Computed values

the gas-phase reaction AlH3 + H2S → AlH2(SH) + H2 was studied in ωB97M(2)//PBE0-D3(BJ) (remark: not checked against measurements), where its 298 K reaction enthalpy equals -102.9 kJ mol⁻¹.

Within ωB97M-V//PBE0-D3(BJ), the gas-phase reaction Hf(NiPr2)4 → Hf(NHiPr)(NiPr2)3 + propene (remark: not checked against measurements) is found to have a 298 K reaction enthalpy of 27.8 kJ mol⁻¹, a reaction free energy at 298 K and 1 bar of -36 kJ mol⁻¹, a reaction free energy at 500 K and 1 bar of -78 kJ mol⁻¹ and a reaction free energy at 700 K and 1 bar of -119 kJ mol⁻¹.

Within r²SCAN-D4//PBE0-D3(BJ), the gas-phase reaction Al(CH3CH(CH2)CH3)2(CH3) → Al(CH3CH(CH2)CH3)(CH3)2 + CH3CHCH2 (remark: not checked against measurements) is found to have a ΔH_r(T = 298 K) of 77.9 kJ mol⁻¹.

the gas-phase reaction AlH2(EtCp) → AlH2 + EtCp was studied in rev-vdW-DF2//PBE0-D3(BJ) (remark: not checked against measurements), where its ΔH_r(T = 298 K) equals 311.2 kJ mol⁻¹.

Within CCSD(T)//PBE0-D3(BJ), the gas-phase reaction SiCl3(StBu) → SiCl3(SH) + Me2C=CH2 (remark: not checked against measurements) is found to have a 298 K reaction enthalpy of 77.8 kJ mol⁻¹.

Within r²SCAN-D4//ωB97X-D3(BJ), the gas-phase reaction Si(CH3)3(OCH3) + B(OH)(OSiH3)2 → Si(CH3)3(OB(OSiH3)2) + CH3OH (second reactant: a molecular model of boron's hydroxyl; surface modeled: silica) (remark: not checked against measurements) is found to have a ΔH_r(T = 298 K) of -9.5 kJ mol⁻¹.

Within PBE0-D3(BJ), the gas-phase reaction Al(C2H5)2F → Al(C2H5)2 + F (remark: not checked against measurements) is found to have a ΔH_r(T = 298 K) of 641.4 kJ mol⁻¹ and a ΔS_rxn (298 K, 1 bar) of 130 J/(mol K).

Within r²SCAN-D4//PBE0-D3(BJ), the gas-phase reaction Si(CH3)3(OC(CF3)(CHC(CF3)(O))) → Si(CH3)(OC(CF3)(CHC(CF3)(O))) + C2H6 (remark: not checked against measurements; a ground state's spin is unsure) is found to have a ΔH_r(T = 298 K) of 186.6 kJ mol⁻¹.

the gas-phase reaction CH3CH2OH + cyclo[OSiH2OSiH2OSiH2] → CH3CH2OSiH2OSiH2OSiH2OH (second reactant: a molecular model of a siloxane ring of three Si; surface modeled: silica) was studied in ωB97M-V//ωB97X-D3(BJ) (remark: not checked against measurements), where its ΔH_r(T = 298 K) equals -31.9 kJ mol⁻¹, its molar Gibbs energy change on reaction at 100 °C and a pressure of 1 bar equals 22.1 kJ mol⁻¹, its molar Gibbs energy change on reaction at 200 °C and a pressure of 1 bar equals 37.5 kJ mol⁻¹, its molar Gibbs energy change on reaction at 300 °C and a pressure of 1 bar equals 52.7 kJ mol⁻¹ and its molar Gibbs energy change on reaction at 400 °C and a pressure of 1 bar equals 67.9 kJ mol⁻¹.

the gas-phase reaction InH3 + H2O → InH2(OH) + H2 was studied in CCSD(T)//PBE0-D3(BJ) (remark: not checked against measurements), where its 298 K reaction enthalpy equals -29.3 kJ mol⁻¹.

the gas-phase reaction P(NEtMe)3 → P(NHMe)(NEtMe)2 + C2H4 was studied in ωB97M(2)//PBE0-D3(BJ) (remark: not checked against measurements), where its 298 K reaction enthalpy equals 79.0 kJ mol⁻¹.

gas-phase abstraction from ZrCl4 by SiCl3 to form ZrCl3 and SiCl4 was studied in PBE0-D3(BJ)//ωB97X-D3(BJ) (remark: the same calculation in ωB97M-V missed its lab check on transition metals' reaction enthalpies), where its ΔH_r(T = 298 K) equals 27.0 kJ mol⁻¹.

Within r²SCAN-D4//PBE0-D3(BJ), the gas-phase reaction Cu(hfac) + H2O → Cu(OH) + Hhfac (hfac: hexafluoroacetylacetonato) (remark: not checked against measurements) is found to have a 298 K reaction enthalpy of 133.1 kJ mol⁻¹.

Within r²SCAN-D4//PBE0-D3(BJ), the gas-phase reaction Se(NMe2)2 + NH3 → Se(NH2)(NMe2) + HNMe2 (remark: not checked against measurements) is found to have a 298 K reaction enthalpy of 16.4 kJ mol⁻¹.

the gas-phase reaction GaH2(OEt) → GaH + EtOH was studied in PBE0-D3(BJ) (remark: not checked against measurements), where its 298 K reaction enthalpy equals 127.4 kJ mol⁻¹ and its ΔS_rxn at 298 K and 1 bar equals 133 J/(mol K).

Within ωB97M-V//ωB97X-D3(BJ), the gas-phase ligand exchange ZnCl2 + Zn(C2H5)2 → Zn(C2H5)Cl + Zn(C2H5)Cl (remark: not checked against measurements) is found to have a ΔH_r(T = 298 K) of -36.8 kJ mol⁻¹, a molar Gibbs energy change on reaction at 100 °C and a pressure of 1 bar of -41.9 kJ mol⁻¹, a molar Gibbs energy change on reaction at 200 °C and a pressure of 1 bar of -43.5 kJ mol⁻¹, a molar Gibbs energy change on reaction at 300 °C and a pressure of 1 bar of -45.1 kJ mol⁻¹ and a molar Gibbs energy change on reaction at 400 °C and a pressure of 1 bar of -46.6 kJ mol⁻¹.

the silylation channel of the gas-phase SiH3Cl + SiH4 reaction leading to Si2H6 + HCl was studied in CCSD(T)//ωB97X-D3(BJ) (remark: not checked against measurements), where its ΔH_r(T = 298 K) equals 87.7 kJ mol⁻¹.

Within PBE0-D3(BJ)//ωB97X-D3(BJ), the metathesis reaction MoCl5 + AlH3 → MoHCl4 + AlH2Cl in the gas phase (remark: not checked against measurements) is found to have a ΔH_r(T = 298 K) of -105.3 kJ mol⁻¹.

the gas-phase reaction Y(NEt2)3 → Y(NHEt)(NEt2)2 + C2H4 was studied in ωB97M(2)//PBE0-D3(BJ) (remark: not checked against measurements), where its 298 K reaction enthalpy equals 87.5 kJ mol⁻¹.

the gas-phase reaction Si(CH3)3(OH) → C2H6 + Si(CH3)(OH) was studied in ωB97M-V//PBE0-D3(BJ) (remark: not checked against measurements), where its ΔH_r(T = 298 K) equals 228.0 kJ mol⁻¹.

Within ωB97M(2)//PBE0-D3(BJ), the gas-phase reaction Si2H6 → SiH(SiH3) + H2 is found to have a 298 K reaction enthalpy of 236.8 kJ mol⁻¹.

Within r²SCAN+rVV10//PBE0-D3(BJ), the gas-phase reaction Al(Me-amd)I2 → Al(Me-amd)I + I (Me-amd: N,N'-dimethylacetamidinate) (remark: not checked against measurements) is found to have a ΔH_r(T = 298 K) of 348.8 kJ mol⁻¹.

the gas-phase reaction ZnMe(OEt) → ZnHMe + MeCHO was studied in r²SCAN-D4//PBE0-D3(BJ) (remark: not checked against measurements), where its 298 K reaction enthalpy equals 107.1 kJ mol⁻¹.

the gas-phase reaction SiH2Br2 + HF → SiH2FBr + HBr was studied in r²SCAN-D4//PBE0-D3(BJ), where its 298 K reaction enthalpy equals -47.7 kJ mol⁻¹.

gas-phase H2O activation by Ru(dmbd)(CO)2 to form the oxidative addition product RuH(dmbd)(OH)(CO)2 (dmbd: 2,3-dimethylbutadiene) was studied in ωB97M-V//ωB97X-D3(BJ) (remark: this method missed its lab check on transition metals' reaction enthalpies; a species has a lower, rearranged form), where its ΔH_r(T = 298 K) equals 4.3 kJ mol⁻¹, its molar Gibbs energy change on reaction at 100 °C and a pressure of 1 bar equals 62.9 kJ mol⁻¹, its molar Gibbs energy change on reaction at 200 °C and a pressure of 1 bar equals 78.1 kJ mol⁻¹, its molar Gibbs energy change on reaction at 300 °C and a pressure of 1 bar equals 93.1 kJ mol⁻¹ and its molar Gibbs energy change on reaction at 400 °C and a pressure of 1 bar equals 107.8 kJ mol⁻¹.

Within CCSD(T)//PBE0-D3(BJ), the gas-phase reaction SiMe3(OEt) + HF → SiMe2F(OEt) + CH4 is found to have a 298 K reaction enthalpy of -160.8 kJ mol⁻¹.

the gas-phase reaction Al(C2H5)2(acac) → Al(C2H5)(acac) + C2H5 (acac: acetylacetonate) was studied in ωB97M-V//PBE0-D3(BJ) (remark: not checked against measurements), where its ΔH_r(T = 298 K) equals 312.4 kJ mol⁻¹.

the gas-phase oxidative addition RhCl(CO) + Si2H6 → Rh(SiH3)2Cl(CO) was studied in CCSD(T)//ωB97X-D3(BJ) (remark: the same calculation in ωB97M-V missed its lab check on transition metals' reaction enthalpies), where its ΔH_r(T = 298 K) equals -258.6 kJ mol⁻¹.

the gas-phase reaction Ti(vinyl)4 → TiH(vinyl)3 + C2H2 was studied in r²SCAN-D4//PBE0-D3(BJ) (remark: not checked against measurements), where its 298 K reaction enthalpy equals 174.7 kJ mol⁻¹.

the gas-phase protolysis MoOCl4 + (CH3)2NNH2 → MoO(CH3N(CH3)NH)Cl3 + HCl was studied in ωB97M-V//ωB97X-D3(BJ) (remark: this method missed its lab check on transition metals' reaction enthalpies), where its ΔH_r(T = 298 K) equals -75.9 kJ mol⁻¹, its molar Gibbs energy change on reaction at 100 °C and a pressure of 1 bar equals -61.1 kJ mol⁻¹, its molar Gibbs energy change on reaction at 200 °C and a pressure of 1 bar equals -57.2 kJ mol⁻¹, its molar Gibbs energy change on reaction at 300 °C and a pressure of 1 bar equals -53.4 kJ mol⁻¹ and its molar Gibbs energy change on reaction at 400 °C and a pressure of 1 bar equals -49.7 kJ mol⁻¹.

Within ωB97M-V//PBE0-D3(BJ), the gas-phase reaction AlF3 + NH3 → AlF2(NH2) + HF (remark: not checked against measurements) is found to have a 298 K reaction enthalpy of 72.2 kJ mol⁻¹, a reaction free energy at 298 K and 1 bar of 71 kJ mol⁻¹, a reaction free energy at 500 K and 1 bar of 70 kJ mol⁻¹ and a reaction free energy at 700 K and 1 bar of 68 kJ mol⁻¹.

Within ωB97M-V//ωB97X-D3(BJ), the protonolysis reaction BCl3(g) + HI(g) → BCl2I(g) + HCl(g) is found to have a ΔH_r(T = 298 K) of 30.4 kJ mol⁻¹, a molar Gibbs energy change on reaction at 100 °C and a pressure of 1 bar of 26.8 kJ mol⁻¹, a molar Gibbs energy change on reaction at 200 °C and a pressure of 1 bar of 25.9 kJ mol⁻¹, a molar Gibbs energy change on reaction at 300 °C and a pressure of 1 bar of 24.9 kJ mol⁻¹ and a molar Gibbs energy change on reaction at 400 °C and a pressure of 1 bar of 23.9 kJ mol⁻¹.